DFT results

unsupported (101) nanosheet comprising 5 cationic layers of orthorhombic Pca21-ZrO2, polar axis along c, clean surfaces by r²SCAN+rVV10 (remark: not checked against measurements; includes the effect of the field from its faces' net charge; it may have no barrier to the lower form; only metastable) => excess stress per face along the cell's 5.06 Å edge (positive if tensile) -1.55 N/m, excess stress per face perpendicular to the cell's 5.06 Å edge (positive if tensile) 3.54 N/m, magnitude of the shear excess stress per face along the cell's 5.06 Å edge 0.11 N/m